{"compound": "NaCrTiO₄", "space_group": "P2₁/c", "method": "PET-OMat corrected by r2SCAN, by classical dynamics", "remark": "an upper limit", "log₁₀ D_tr of Na (or upper bound) at 600 K for a vacancy fraction of 2% on its sublattice (classical MD, DFT-corrected potential) [cm²/s]": -7.83, "log Na-ion conductivity (or upper bound) at 600 K with 2% Na vacancies [log₁₀ of S/cm]": -3.21}
{"compound": "NaCoTiO4", "space_group": "P21/m", "system": "element: Na, temperature: 600, vacancies: 2", "method": "PET-MAD corrected by r2SCAN, by classical dynamics", "remark": "an upper limit", "log₁₀ D_tr of Na (or upper bound) at 600 K for a vacancy fraction of 2% on its sublattice (classical MD, DFT-corrected potential) [cm²/s]": -5.88, "log Na-ion conductivity (or upper bound) at 600 K with 2% Na vacancies [log₁₀ of S/cm]": -0.91}
{"compound": "Na₁₁Sb₃S₁₆", "space_group": "P1", "system": "element: Na, temperature: 600, vacancies: 2", "method": "PET-MAD corrected by r2SCAN, by classical dynamics", "log₁₀ D_tr of Na (or upper bound) at 600 K for a vacancy fraction of 2% on its sublattice (classical MD, DFT-corrected potential) [cm²/s]": -5.10, "log Na-ion conductivity (or upper bound) at 600 K with 2% Na vacancies [log₁₀ of S/cm]": -0.12, "activation energy of sodium self-diffusion with 2% vacancies on the sodium sublattice from molecular dynamics with a DFT-corrected interatomic potential [eV]": 0.20}
{"compound": "Na₈Ta₂WSe₁₂", "space_group": "Cc", "system": "element: Na, temperature: 600, vacancies: 2", "method": "PET-MAD corrected by r2SCAN+rVV10, by classical dynamics", "log₁₀ D_tr of Na (or upper bound) at 600 K for a vacancy fraction of 2% on its sublattice (classical MD, DFT-corrected potential) [cm²/s]": -4.99, "log Na-ion conductivity (or upper bound) at 600 K with 2% Na vacancies [log₁₀ of S/cm]": -0.07, "activation energy of sodium self-diffusion with 2% vacancies on the sodium sublattice from molecular dynamics with a DFT-corrected interatomic potential [eV]": 0.12}